Calculated properties

crystal; theory; remark; result
rhombohedral RbErO₂ (101̄1)/tetragonal AgAlSe₂ (110) interface, lattice match 2; r2SCAN+rVV10; -; "work of separation 0.801 J m⁻²; closest atomic contact across the interface 1.74 Å; interface dipole (ID) -3.28 eV"
tetragonal Ga₂AsP (100) [zincblende (110)]/cubic Ge (110) interface; r2SCAN+rVV10; -; "work of separation 2.23 J m⁻²; closest atomic contact across the interface 2.37 Å; interface dipole (ID) -0.0353 eV"
cubic La (111)/hexagonal Tm (0001) interface, lattice match 3; r2SCAN+rVV10; -; "work of separation 2.23 J m⁻²; closest atomic contact across the interface 3.54 Å; work function of La minus that of Tm -0.0975 eV"
Cr(110) on PbF2(111) (fluorite structure); r2SCAN+rVV10; this method failed a lab check: a work of adhesion's change between two substrates; "work of separation 1.26 J m⁻²; work of adhesion (capped at twice the metal surface energy) 1.26 J m⁻²; angle of contact 127 degrees"
tetragonal CrO₂ (100)/rhombohedral Sb₂Te₃ (0001) interface; r2SCAN+rVV10; this method failed a lab check: work of separation; work of separation 0.336 J m⁻²
Cmcm NiB(111) on P63/mmc MnTe(10-12); r2SCAN+rVV10; this method failed a lab check: work of separation; work of separation 1.14 J m⁻²
trigonal CaZn₂As₂ (0001)/c-BN (110) interface; r2SCAN+rVV10; -; "work of separation 0.723 J m⁻²; closest atomic contact across the interface 2.13 Å; interface dipole (ID) 0.109 eV"
body-centered tetragonal In (101)/cubic RuAl (110) interface, lattice match 3; r2SCAN+rVV10; -; "work of separation 2.65 J m⁻²; closest atomic contact across the interface 2.70 Å; work function of In minus that of RuAl -0.920 eV"
orthorhombic Y₃Ge₅ (010)/fcc Cu (110) interface, lattice match 2; r2SCAN+rVV10; -; "work of separation 2.17 J m⁻²; closest atomic contact across the interface 2.34 Å; work function of Y₃Ge₅ minus that of Cu -0.988 eV"
cubic Ca (100)/orthorhombic PtGe (001) interface; r2SCAN+rVV10; -; "work of separation 2.88 J m⁻²; closest atomic contact across the interface 2.83 Å; work function of Ca minus that of PtGe -1.90 eV"
orthorhombic ScAlN₂ (010) [wurtzite (10-10)]/sillenite Bi₁₂SiO₂₀ (100) interface, lattice match 2; r2SCAN+rVV10; -; "work of separation 1.78 J m⁻²; closest atomic contact across the interface 1.98 Å"
I4/mmm Bi2O2Te(112) on F-43m BAs(111)B; r2SCAN+rVV10; -; "work of separation 1.42 J m⁻²; closest atomic contact across the interface 1.30 Å; interface dipole (ID) -1.55 eV"
fcc Pd (110)/tetragonal Bi₂O₂Se (103) interface; r2SCAN+rVV10; this method failed a lab check: work of separation; work of separation 1.97 J m⁻²
fcc Pd (100)/monoclinic HfTe₃ (001) interface; r2SCAN+rVV10; -; "work of separation 2.09 J m⁻²; closest atomic contact across the interface 2.57 Å; work function of Pd minus that of HfTe₃ 0.254 eV"
P6422 TaSi2(0001) on Fm-3m RbH(100); r2SCAN+rVV10; this method failed a lab check: work of separation; work of separation 0.973 J m⁻²
hcp Os (101̄1)/orthorhombic Ir₂Si (010) interface; r2SCAN+rVV10; -; "work of separation 5.64 J m⁻²; closest atomic contact across the interface 2.45 Å; work function of Os minus that of Ir₂Si 0.183 eV"
I4/mmm Gd2BiO2(001) on I-42d CuInS2(110); r2SCAN+rVV10; this method failed a lab check: work of separation; work of separation 2.21 J m⁻²
scheelite CaWO₄ (001)/monoclinic BiVO₄ (010) interface; r2SCAN+rVV10; -; "work of separation 1.35 J m⁻²; closest atomic contact across the interface 2.46 Å; interface dipole (ID) -0.455 eV"
fcc Al (110)/orthorhombic Nb₂C (100) interface, lattice match 4; r2SCAN+rVV10; -; "work of separation 3.92 J m⁻²; closest atomic contact across the interface 2.04 Å; work function of Al minus that of Nb₂C 0.656 eV"
Mg (0001) coating on Si-terminated 312 MAX-type Ti₃SiC₂ (0001); r2SCAN+rVV10; -; "work of separation 1.95 J m⁻²; work of adhesion (capped at twice the metal surface energy) 1.33 J m⁻²; angle of contact 0 degrees; film–substrate separation 2.19 Å"
Fm-3m Cu(100) on Pnma SrSnO3(010); r2SCAN+rVV10; this method failed a lab check: work of separation; work of separation 1.74 J m⁻²
orthorhombic Ca₂SiO₄ (010)/tetragonal CuGaS₂ (101) interface; r2SCAN+rVV10; -; "work of separation 1.43 J m⁻²; closest atomic contact across the interface 1.84 Å; interface dipole (ID) -2.97 eV"
P-62m Pd2Si(10-10) on Pmc21 AlGaN2(010) [wurtzite (10-10)]; r2SCAN+rVV10; this method failed a lab check: work of separation; work of separation 2.23 J m⁻²
ferroelectric orthorhombic HfO₂ (110)/cubic Cs₂PbCl₆ (110) interface; r2SCAN+rVV10; -; "work of separation 0.688 J m⁻²; closest atomic contact across the interface 2.48 Å; interface dipole (ID) -0.497 eV"